We ran r2SCAN meta-GGA on C2Hf4Te in R-3m and found that its interband ε2 (3 eV) is 8.1 and its interband ε2 (5 eV) is 10.

We ran r2SCAN+rVV10 on AsLa6P2Te3 in C2/m and found that its mean Bader basin volume (La) is 23.6 Å³, its mean Bader basin volume (As) is 35.4 Å³, its mean Bader basin volume (P) is 33.3 Å³ and its mean Bader basin volume (Te) is 42.1 Å³.

We ran r2SCAN meta-GGA on Hf2Cu2In in P4/mbm (remark: metallic, and in good metals electrons carry most of the heat) and found that its bulk over shear modulus is 2.48, its longitudinal sound speed is 4.25 km/s, its transverse sound speed is 2.18 km/s, its mean sound speed is 2.44 km/s, its Debye temperature is 280 K and its minimum lattice thermal conductivity is 0.71 W/(m K).

We ran r2SCAN+rVV10 on Sr2Pd4SnBi3 in P-4m2 and found that its resistivity times mean free path along worst axis is 31.7 ×10⁻¹⁶ Ω m².

We ran HSE06 hybrid DFT on C4H8O2 in P-1 and found that its theoretical least direct gap is 7.04 eV and its theoretical band gap with spin-orbit coupling is 7.02 eV.

When Pd2Pt5P2 in P-1 is calculated with r2SCAN meta-GGA, the theoretical band gap is 0.00 eV.

When BBa2Pd6Zn in R-3m is calculated with r2SCAN meta-GGA, the states at the Fermi level per eV per atom of its element (Ba 5d) is 0.28, the states at the Fermi level per eV per atom of its element (Pd 4d) is 0.14, the states at the Fermi level per eV per atom of its element (Zn 3d) is 0.010 and the states at the Fermi level per eV per atom of its element (B 2p) is 0.60.

We ran r2SCAN+U on Co3Mn(PO4)4 in Pm and found that its distance to the next valence band of its spin is 0.51 eV.

When CrDyO6Te in P-31c is calculated with r2SCAN+U, the mean Bader charge (Dy) is 2.33 e, the mean Bader charge (Cr) is 1.89 e, the mean Bader charge (Te) is 3.44 e and the mean Bader charge (O) is -1.28 e.

When MgAl2Se4 in I-4 is calculated with r2SCAN+rVV10, the electron mass (in the ab plane) is 0.35 m_e and the electron mass (along c) is 0.65 m_e.

When HfTi2Zn9 in R-3m is calculated with r2SCAN meta-GGA, the mean Bader basin volume (Hf) is 17.0 Å³, the mean Bader basin volume (Ti) is 12.7 Å³ and the mean Bader basin volume (Zn) is 15.2 Å³.

When CeO8Sr6 in Fm-3m is calculated with r2SCAN meta-GGA, the energy above hull is 37 meV/atom, the cohesive energy is 5.60 eV/atom and the density is 4.85 g/cm³.